Simulation summary

Compound	Symmetry	System	Method	Remark	Static dielectric constant
Ca2MgTe3	P-3m1	-	PBEsol	-	14.9
CuIrS₄Si	#74	-	PBEsol	doubtful	13.3
Ba₂O₆PbZr	#225	uniaxial strain ε = -0.5% along [111]	r2SCAN	-	36.6
Ba₂O₆TiZr	#225	uniaxial strain ε = -1.5% along [111]	r2SCAN	-	104.1